| Formula | Symmetry | Case | Functional | Remark | Result |
|---|---|---|---|---|---|
| clean Si0.5Ge0.5(100)-p(2×2) surface with buckled dimers | - | one impact of a neutral 15 eV Ar atom, incident along the normal, aimed at a point 0.1 Å from the highest atom, which is Ge, on a line that passes 0.09 Å from Ge at the top and 1.84 Å from Ge 1.7 Å below the top, slab at 0 K, at the moment of the greatest force on the projectile | r²SCAN molecular dynamics | one trajectory, not a mean | force on the projectile 29.5 eV/Å; distance from the projectile to the nearest Ge atom 1.64 Å; kinetic energy of the projectile 2.56 eV |
| SiH3Cl* → SiH2Cl* + H* reaction on tmm-precovered (2.1 tmm/nm²) RuSi(110) of CsCl type with Ru/Si termination | - | 0.97 nm² cell, tmm: trimethylenemethane | RPBE//rev-vdW-DF2 | it may split as it lands | activation barrier from the adsorbed reactant 0.33 eV |
| clean CoSi2(111) (Si-Co-Si trilayer at the surface) after uptake of 8.2 S/nm² | - | 1.10 nm² supercell | r²SCAN+rVV10 | a rebuilt layer, which a real surface needn't reach | mean Bader charge before the modification (lifted surface Si bonded to 3 S of the added atoms) 0.41 e; mean Bader charge after the modification (lifted surface Si bonded to 3 S of the added atoms) 1.95 e |
| gas-phase dissociation Ti(OMe)3(SMe)⁺ → Ti(OMe)3 + SMe⁺ (rearranged) | - | - | ωB97M-V//ωB97X-D3(BJ) | not checked against measurements | dissociation energy at 0 K 2.79 eV |
| aqueous-phase scission of the indium–nitrogen bond in InF2(H2O)-NHIn(OH)2(H2O) (a molecular model for InN) by H3PO4 | - | 1 M etchant, 3 more waters treated explicitly, bond from the metal to the incoming group forms first | ωB97M-V/C-PCM//B3LYP-D4 | this method missed its lab check; the metal has fewer neighbors than in many solids, so may react far more easily than its film; the metal may hold too few waters; ωB97M-V's barriers on metals are below measured ones; forms with a further bridge, which can be much lower, were left out | Gibbs energy barrier at 25 °C (largest rise from the reactants or any minimum reached first, even off the path) 95.8 kJ/mol; log10 of the Eyring rate per bond in s⁻¹ (25 °C, 1 mol/L of etchant) -4.0 |
| InGaZnO4 | P2/m | Sn_Ga–Zn_Ga complex, cation-ordered cell, M = 1 μB at charge +1, M = 0 μB at charge 0 | HSE06 | from an extrapolated curve; such values missed their lab check | relaxation energy (charge +1, from the geometry of charge 0) 0.61 eV; Huang Rhys factor (charge +1, from the geometry of charge 0) 19 |
| the aqueous oxidation of the Si-Si bond of Si(SiH3)F2-SiH3 (a cluster model of silicon) by HO2⁻ | - | 1 further explicit water, etchant at 1 mol/L, multistep oxidation | ωB97M-V/SMD//B3LYP-D4 | this method missed its lab check; with so few waters the separated reactants lie too high, so the etchant seems too reactive | electronic energy of the reactant complex relative to the separated reactants -33.0 kJ/mol; electronic energy of the first intermediate relative to the separated reactants (adduct) -51.3 kJ/mol; electronic energy of the second transition state relative to the separated reactants (Si-O forms and Si-O breaks) -50.8 kJ/mol; electronic energy of the second intermediate relative to the separated reactants (with the bond whole) -64.0 kJ/mol; electronic energy of the third transition state relative to the separated reactants (Si-O forms and Si-O breaks) -50.2 kJ/mol; electronic energy of the third intermediate relative to the separated reactants (adduct) -116.3 kJ/mol |
| TaN | P-62m | chromium diffusion via vacancies, substitutional on the Ta site, paired with V_Ta | PBEsol on r²SCAN geometries | not checked against measurements; activation energies built on it missed their lab check | migration barrier (within the (001) plane) 4.40 eV; upper bound on the migration barrier (in all three dimensions) 4.68 eV; top of the highest hop in which the guest moves (above the lowest guest-vacancy pair) 2.22 eV |
| reaction CH* → C* + H* on Si-terminated tetragonal WSi2(112) precovered with 4.8 Cl per nm² | - | supercell area of 1.24 nm² | harmonic transition-state theory on rev-vdW-DF2 | this method missed its lab check on clean surfaces' barriers; the surface itself rearranges | log10 of the forward rate constant in s⁻¹ (200 °C) -4.8; log10 of the forward rate constant in s⁻¹ (300 °C) -1.6; log10 of the forward rate constant in s⁻¹ (400 °C) 0.7; log10 of the backward rate constant in s⁻¹ (300 °C, per site at unit coverages) 8.0 |
| rhombohedral perovskite LaAlO3 | - | F_O–Mg_Al complex, lowest-energy structure taken separately for each charge | HSEsol | rough, as the host's stress is far from linear; the supercell may bias an open shell's anisotropy; not checked against measurements | slope of the formation energy with tensile biaxial strain in the (001) plane (charge +1, Fermi level at the valence band top) -194 meV/%; slope of the formation energy with tensile strain under uniaxial stress along [100] (charge +1, Fermi level at the valence band top, minimum over orientations) -40 meV/%; slope of the formation energy with tensile strain under uniaxial stress along [100] (charge +1, Fermi level at the valence band top, maximum over orientations) -29 meV/% |
| amorphous 4:2:3 indium-gallium-zinc oxide | - | In atom (bonded to 5 O; to 6 O without the defect; 3.54 Å from the defect) at an O vacancy with one H 2.8 Å away (charge -1; as H on metal; the missing O was bonded to 3 In; the metals nearest to the vacant site are In at 1.9 Å, In at 2.0 Å, In at 2.5 Å, In at 3.1 Å and In at 3.2 Å) | LAK on r²SCAN geometries | such values missed their lab check, which had only other elements; a learned potential made the glass; metals trap two of the electrons, and in HSE06 such forms are almost never as stable as charge +1 | quadrupole coupling C_Q of ¹¹⁵In 274 MHz |
| (NH2 + H)/GaN(10-10) at a coverage of one NH2 on each surface Ga and one H on each surface N | - | reaction N-H* + InMe3 → N-InMe2* + CH4 (first ligand exchange), cell area 0.99 nm² | r²SCAN+rVV10 | not checked against measurements | adsorption energy before reaction (negative if bound) -1.14 eV; reaction energy (from the separated reactants to the separated products) -1.12 eV; reaction energy (from the separated reactants to the separated products, at the best site found) -1.95 eV; reaction energy (from the separated reactants to the adsorbed products, before desorption) -1.38 eV; desorption energy of the gaseous product 0.25 eV |
| the reactant complex of the gas-phase protolysis Si(OCH3)3(OH) + H2O → Si(OCH3)2(OH)2 + CH3OH | - | singlet | PBE0-D3(BJ)//ωB97X-D3(BJ) | not checked against measurements | enthalpy at 298 K relative to the separated reactants -32.0 kJ/mol |
| amorphous 2:1:2 indium-gallium-zinc oxide | - | Zn atom (bonded to 4 O; 2.41 Å from the defect) at an O vacancy holding one H (charge +1; as H on metal; the missing O was bonded to 1 In, 1 Ga and 1 Zn; nearest metals Ga at 1.7 Å, In at 2.3 Å, Zn at 2.4 Å, In at 3.3 Å and Zn at 3.3 Å) | r²SCAN | not checked against measurements; a learned potential made the glass; without the cell's charged background, about 0.2 eV higher per unit of positive charge; with the core hole its sign may differ | initial-state Zn 1s binding-energy shift (relative to its element's mean in the defect-free film) -0.15 eV; initial-state Zn 1s binding-energy shift (relative to the same atom without the defect) -0.03 eV |
| P substituting for Se in an isolated 2H-WSe2 monolayer biaxially stretched by 2% | - | - | HSE06 | such sites, shapes and spins missed their lab check | net spin moment (charge +1) 0.0 μB; distance from the P atom to its nearest neighbour, W (charge +1) 2.34 Å; Bader charge of the P atom (charge +1) -0.55 e; net spin moment (charge 0) 1 μB; distance from the P atom to its nearest neighbour, W (charge 0) 2.39 Å; Bader charge of the P atom (charge 0) -0.58 e |
| elementary step (CH3)2NNH2* → CH3N(CH2)NH2* + H* on the Ru(0001) surface precovered by 1.9 chd nm⁻² | - | 1.59 nm² cell, chd: 1,3-cyclohexadiene | harmonic transition-state theory on r²SCAN+rVV10//rev-vdW-DF2 | the same calculation in rev-vdW-DF2 missed its lab check on clean surfaces' barriers; may be too fast, as any rise to the separated fragments isn't counted | log10 of the forward rate constant in s⁻¹ (200 °C) 7.8; log10 of the forward rate constant in s⁻¹ (300 °C) 8.7; log10 of the forward rate constant in s⁻¹ (400 °C) 9.2 |
| pre-reaction complex of the gas-phase ligand exchange Hf(CH3)3F + Al(CH3)3 → Hf(CH3)4 + Al(CH3)2F | - | multiplicity: singlet | ωB97X-D3(BJ) | - | Al-F distance (bond that the reaction forms) 3.97 Å; Al-F Mayer bond order (bond that the reaction forms) 0.00 |
| Cl/Si(100) at a coverage of 10.2 atoms/nm² (starting from the clean p(2×2) buckled-dimer surface) | - | one impact of a neutral 15 eV Ar atom, along the surface normal, aimed 0.1 Å off the outermost atom (Cl), line of flight 0.10 Å from Cl located 1.0 Å above the top and 1.68 Å from Si at the top, substrate at 0 K, at maximum projectile force | PBEsol on r²SCAN geometries | not checked against measurements; one trajectory, not a mean | potential energy (relative to the slab at rest and the projectile far away) 6.83 eV |
| the reaction Rh(cod)* → Rh(cyclo[CH2CH2CHCHCH2CHCHCH])* + H* on Rh(100) | - | cod: 1,5-cyclooctadiene | harmonic transition-state theory on rev-vdW-DF2 | this method missed its lab check on barriers | log10 of the forward rate constant in s⁻¹ (200 °C) 5.3; log10 of the forward rate constant in s⁻¹ (300 °C) 6.6; log10 of the forward rate constant in s⁻¹ (400 °C) 7.4; log10 of the backward rate constant in s⁻¹ (300 °C, per site at unit coverages) 5.6 |
| IrO2 | P42/mnm | Cl_i, a further low-energy defect structure, host O dislodged to an off-lattice position by Cl taking its site, 3 Ir and 4 O around the Cl atom, which lies 0.26 Å from the closest ideal O site | r²SCAN | - | Bader charge of Cl -0.29 e; Bader volume of Cl 15.2 Å³ |
| P42/nmc tetragonal Hf0.5Zr0.5O2 containing 9.38% yttrium and 9.38% vanadium on the metal sites | - | zero pressure, one Hf13Zr13Y3V3O64 SQS | r²SCAN+rVV10 | - | effective coordination number of V 4.0; mean bond length of V 1.756 Å; effective coordination number of O 2.9; mean bond length of O 2.067 Å |
| AlN | - | Ca_Al–Ti_Al complex, charge -1, spin 1/2, about Cs symmetry, nucleus: Al with 4 N at 1.86 to 1.90 Å, 3.12 Å from the atom with the most spin, mean of 2 alike | DD-PBE0 on HSE06 geometries | - | quadrupole coupling eQVzz/h of ²⁷Al -2.60 MHz; net spin on the atom (in its Voronoi cell) 0.008 electrons |
| amorphous In-Ga oxide (In:Ga = 1:2) | - | In atom (bonded to 5 O; 3.49 Å from the defect) at interstitial H (charge -1; as H on metal; nearest metals Ga at 1.7 Å, In at 2.1 Å, Ga at 2.5 Å, Ga at 3.1 Å and Ga at 3.4 Å) | HSE06 on r²SCAN geometries | such values missed their lab check, which had only other elements; a learned potential made the glass; usually not the lowest form at this charge | quadrupole coupling C_Q of ¹¹⁵In -303 MHz |
| tetragonal BaTiO3 | - | Rh_Ba | r²SCAN with HSE06 band edges | the perfect host is probably unstable at 0 K; less sure for a partly filled d or f shell; the host's gap is unsure | transition level above valence band (+3/+2) 0.58 eV; transition level below conduction band (+3/+2) 2.72 eV; transition level above valence band (+2/+1) 0.88 eV; transition level below conduction band (+2/+1) 2.43 eV; transition level above valence band (+1/0) 2.13 eV; transition level below conduction band (+1/0) 1.18 eV |
| reaction Ni(dmap)2* → Ni(CH3N(CH3)CH2C(CH3)O)(dmap)* + H* on Ni/Si-terminated NiSi(010) (axes b < a < c) | - | dmap: 1-dimethylamino-2-propoxide | harmonic transition-state theory on r²SCAN+rVV10//rev-vdW-DF2 | the same calculation in rev-vdW-DF2 missed its lab check on barriers; a much lower path may exist | log10 of the forward rate constant in s⁻¹ (200 °C) -0.9; log10 of the forward rate constant in s⁻¹ (300 °C) 1.6; log10 of the forward rate constant in s⁻¹ (400 °C) 3.4; log10 of the backward rate constant in s⁻¹ (300 °C, per site at unit coverages) -1.9; log10 of the reaction probability per collision from the gas (300 °C) 0.0 |
| SiO2(101) (α-cristobalite, 4.9 single silanols/nm²) | - | band of the O-H stretch of OH bonded to Si (one mode per cell) at the reacting site after the step Si-O-H* + HfCl4 → Si-O-HfCl3* + HCl (earlier: SiCl4 binds at O-H and loses Cl as HCl, then H2O replaces the grafted group's Cl with OH, releasing HCl (three times)), 1.6 nm² surface cell | rev-vdW-DF2 | the product may have lower forms | mean length of the stretching bonds 0.969 Å |
| amorphous Si3N4 slab bearing 4.3 NH2 and 4.3 NH per square nanometer of surface | - | band of the Si-N stretch of NH2 bonded to Si (the lower in wavenumber of 2 such; 2 modes per cell) at the reacting site after the step N-H* + SiMe3(NMe2) → N-SiMe3* + HNMe2, 1.2 nm² surface cell | r²SCAN+rVV10 | such values missed their lab check in r2SCAN+rVV10; one small patch, and a learned potential made the glass; the product may have lower forms | harmonic wavenumber (intensity-weighted mean) 805 cm-1; harmonic wavenumber with D in place of H 767 cm-1 |
| reaction Ru(cyclo[C(CH2CH2)CHCHCHCH])(EtCp)* → Ru(EtCp)* + cyclo[C(CH2CH2)CHCHCHCH]* on Al/Ru-terminated RuAl(110) | - | - | harmonic transition-state theory on optB88-vdW//rev-vdW-DF2 | the same calculation in rev-vdW-DF2 missed its lab check on barriers | log10 of the backward rate constant in s⁻¹ (300 °C, per site at unit coverages) 2.1 |
| gaseous BiI3 | - | name: bismuth triiodide | binary-encounter-Bethe (BEB) theory on G0W0 levels//ωB97X-D3(BJ) | not checked against measurements | total electron-impact ionization cross section at 70 eV 21.4 Å²; total electron-impact ionization cross section at 100 eV 19.3 Å²; total electron-impact ionization cross section at 200 eV 13.7 Å²; total electron-impact ionization cross section at 500 eV 7.36 Å²; total electron-impact ionization cross section at 1000 eV 4.30 Å² |
| homogeneous gas reaction WOCl4 + HCOOH → W(HCOO)(OH)Cl4 (addition route) | - | - | ωB97X-D3(BJ) | - | Hirshfeld charge on the W in the first reactant 0.69 e; H-O distance (reacting bond in the second reactant) 0.97 Å; H-O Mayer bond order (reacting bond in the second reactant) 0.95 |
| amorphous 1:3:6 indium-gallium-zinc oxide | - | In atom (bonded to 5 O; 3.01 Å from the defect) at an O vacancy (charge 0; the missing O was bonded to 3 In and 1 Zn; nearest metals In at 2.0 Å, Zn at 2.4 Å, In at 2.5 Å, In at 2.5 Å and In at 3.0 Å) | r²SCAN | such values missed their lab check, which had only other elements; a learned potential made the glass; it may ionize in a larger cell | quadrupole coupling C_Q of ¹¹⁵In -182 MHz; field-gradient asymmetry η 0.59 |
| ZrSi2 | Cmcm | free-standing 2.48 nm thick (010) film, 16 atomic layers, both faces Si-terminated and cut 2.14 Å above the next Zr layer | RPBE on rescaled r²SCAN geometries | - | density of states at the Fermi level 0.379 states/(eV atom) |